Computed values

optB88-vdW//rev-vdW-DF2 run on the reaction Ni(CH2CHCH2)(Cp)* → Ni(Cp)* + CH2CHCH2* on Ni-terminated δ-Ni2Si(100) (axes b < a < c) precovered with 2.9 N(CH3)2 per nm², 1.05 nm² cell (remark: the same calculation in rev-vdW-DF2 missed its lab check on clean surfaces' barriers; the surface itself rearranges; the layer rearranges into a higher form than its reference, and a lower one may exist) finished: energy of the transition state relative to the gas-phase reactant = -0.64 eV
r²SCAN on HSE06 geometries run on HfZrO4 [Pc, No. 7], W-on-Hf substitution neighboring a Mg-on-Hf substitution, polar orthorhombic phase, Hf and Zr in alternate (001) planes, charge -1, spin 1/2, about C1 symmetry, nucleus: Hf with 7 O at 2.03 to 2.26 Å, 3.81 Å from the atom with the most spin finished: net spin on the atom (in its Voronoi cell) = 0.003 electrons
ωB97M(2) with measured sublimation enthalpies run on the reaction Ru(hfac)2(CO)2(g) + 18 H2O(g) → Ru(s) + 12 CO2(g) + 13 H2(g) + 12 HF(g), hfac: hexafluoroacetylacetonate (remark: the same calculation in ωB97M-V missed its lab check) finished: reaction enthalpy at 298 K = -0.64 eV
r2SCAN run on diamond (C), C self-interstitial neighboring a B substitutional, minimum-energy configuration at every charge state finished: lowest principal value of the elastic dipole (positive if it expands the crystal) (charge +1, Fermi level at the valence band top) = 16.9 eV, middle principal value of the elastic dipole (positive if it expands the crystal) (charge +1, Fermi level at the valence band top) = 26.9 eV, highest principal value of the elastic dipole (positive if it expands the crystal) (charge +1, Fermi level at the valence band top) = 50.9 eV
PBEsol on HSE06 geometries run on β-Si3N4 [P63/m], Al on Si's site next to B on Si's site, charge -1, spin 1/2, about Cs symmetry, nucleus: N with 1 B at 1.59 Å and 2 Si at 1.73 Å, 2.58 Å from the atom with the most spin, mean of 2 alike finished: isotropic ¹⁴N hyperfine coupling a = 3.66 MHz, axial ¹⁴N hyperfine coupling b (A∥ = a + 2b) = 2.23 MHz, quadrupole coupling eQVzz/h of ¹⁴N = -2.30 MHz, net spin on the atom (in its Voronoi cell) = 0.041 electrons
rev-vdW-DF2 run on H/Si0.5Ge0.5(100)-(2×1) with two H per dimer (one on each atom), band of the antisymmetric Si-C stretch of CH3 bonded to Si (mixed with the rock of CH3 bonded to Si; 2 modes per cell) at the reacting site after the step Si-H* + SiMe3(NMe2) → Si-SiMe3* + HNMe2, in-plane cell area of 1.2 nm² (remark: not checked against measurements; one random arrangement of the alloy; the product may have lower forms) finished: infrared intensity (per cell, field normal to the surface) = 0.6 km/mol
PBEsol on r²SCAN geometries run on CdS [P6_3mc, No. 186], O substituting for S at the I2 intrinsic stacking fault on (0001), q = 0 (remark: not checked against measurements) finished: segregation energy (on the site nearest the fault plane, negative if bound) = 0.024 eV, segregation energy (on the lowest site near the fault, negative if bound) = -0.001 eV
r²SCAN+rVV10 run on one Rh atom on free-standing pristine monolayer 1T-PtSe2 (remark: this method missed its lab check; may not be converged; at its deepest site the atom has taken the place of one Pt, which it pushed off) finished: binding energy (at its deepest site, against the free atom, positive if bound) = 3.16 eV, energy relative to bulk Rh (at its deepest site) = 2.63 eV
ωB97M-V//r²SCAN+rVV10 run on bare GaAs(110) facet, reaction MeOH → OMe* + H* (dissociative adsorption), A = 1.35 nm² per surface cell (remark: r2SCAN+rVV10 missed its lab check on barriers) finished: activation barrier (from the adsorbed state) = 1.71 eV, transition-state energy (relative to the separated reactants) = 0.69 eV, reverse barrier = 0.75 eV
HISS run on P vacancy near the Al2O3/InP(001) (In-terminated) interface, distance into InP from interface 1 of 2.0 Å, interface 1 being the upper (001) face of InP with cation termination, against Al2O3, neighbours 4 In (remark: one site in one model; includes a wider rearrangement of the stack; not converged with the cell's size; a charge may be bound only by the small cell; the same calculation in HSE06 missed its lab check) finished: effective correlation energy U (charge 0) = 0.12 eV
PBEsol on HSE06 geometries run on hexagonal La2O3 [P-3m1], Mn on La's site, charge -1, spin 5/2, about C3v symmetry, nucleus: La with 7 O at 2.37 to 2.82 Å, 3.91 Å from the atom with the most spin, mean of 6 alike (remark: hardly checked against measurements for such a metal; the isotropic part lacks core polarization) finished: isotropic ¹³⁹La hyperfine coupling a = 0.89 MHz, axial ¹³⁹La hyperfine coupling b (A∥ = a + 2b) = 0.21 MHz
HSE06 run on rutile TiO2, vanadium-on-Ti substitution, net spin moment: 1 μB for charge 0, 2 μB for charge -1 (remark: depends on the cell's size; such energies were too low in their lab check) finished: vertical photoionization energy (electron release from charge -1) = 2.27 eV
r2SCAN run on amorphous InGaZnO_x (In/Ga/Zn molar ratio 1/2/1), Ga atom (bonded to 4 O at 1.84 to 1.91 Å) (the lower in coupling of 2 such), defect-free, melt-quenched sample 6 (remark: such values missed their lab check; a learned potential made the glass) finished: quadrupole coupling C_Q of ⁷¹Ga = 24.3 MHz, field-gradient asymmetry η = 0.36
LAK on r²SCAN geometries run on amorphous In-Ga oxide (In:Ga = 3:1), Ga atom (bonded to 4 O; to 5 O without the defect; 2.29 Å from the defect) at an O vacancy (charge +2; the missing O was bonded to 2 In and 2 Ga; nearest metals Ga at 2.2 Å, Ga at 2.3 Å, In at 2.3 Å, In at 2.4 Å and Ga at 3.6 Å) (remark: such values missed their lab check; a learned potential made the glass) finished: quadrupole coupling C_Q of ⁷¹Ga = 21.9 MHz
RPBE on rescaled r²SCAN geometries run on PtAl2 [Fm-3m, No. 225], unsupported nanowire of diameter 0.58 nm with its axis along [100], made, 9-atom Al6Pt3 repeat unit, axial transport at 300 K (remark: not checked against measurements; gapped, so only thermal carriers conduct and the value is very unsure) finished: ballistic conductance = 0.0162 G₀, ballistic conductance per cross-sectional area = 0.0047 ×10¹⁵ S/m², ratio to the bulk's ballistic conductance per area = 0.0052, ratio to the bulk's conductivity (at the same constant relaxation time) = 0.0020
r2SCAN run on amorphous indium zinc oxide with an atomic In:Zn ratio of 2:1, In atom (bonded to 5 O; to 6 O without the defect; 2.44 Å from the defect) at an O vacancy with one H 2.7 Å away (charge -1; as H on metal; the missing O was bonded to 3 In and 1 Zn; the metals nearest to the vacant site are In at 1.5 Å, In at 2.1 Å, Zn at 2.2 Å, In at 2.4 Å and In at 3.7 Å) (remark: such values missed their lab check, which had only other elements; a learned potential made the glass; it may ionize in a larger cell; metals trap two of the electrons, and in HSE06 such forms are almost never as stable as charge +1) finished: quadrupole coupling C_Q of ¹¹⁵In = 224 MHz, field-gradient asymmetry η = 0.57